Formula  Symmetry  Method  Bulk modulus [GPa]
AgRu2Y3  No. 123  r2SCAN meta-GGA  93
Sc6Mg5Ag  Cmmm  r2SCAN meta-GGA  56
GaIn3Rh4  No. 123  r2SCAN meta-GGA  179
Pt7Ni5  No. 25  r2SCAN meta-GGA  226